{"compound": "silicon (Si)", "system": "substitutional Au impurity, charge +1, spin 1, about Cs symmetry, nucleus: Si with 4 Si at 2.34 to 2.36 Å, 3.88 Å from the atom with the most spin, mean of 2 alike", "method": "DFT-HSE06", "remark": "the ground state is unsure; the isotropic part lacks core polarization", "smallest-magnitude principal value of the ²⁹Si hyperfine tensor [MHz]": -2.44, "²⁹Si A-tensor principal component of second-largest magnitude [MHz]": -2.77, "²⁹Si principal hyperfine coupling constant of largest magnitude [MHz]": -8.89}
{"compound": "3C-SiC", "space_group": "F-43m", "system": "F on C's site, 3C polytype, charge +2, spin 1/2, about C3v symmetry, nucleus: Si with 3 C at 1.81 to 1.82 Å, with the most spin, mean of 3 alike", "method": "DFT-HSE06", "remark": "probably depends on the cell's size; the isotropic part lacks core polarization", "smallest-magnitude principal value of the ²⁹Si hyperfine tensor [MHz]": -12.2, "²⁹Si A-tensor principal component of second-largest magnitude [MHz]": -12.3, "²⁹Si principal hyperfine coupling constant of largest magnitude [MHz]": -53.8}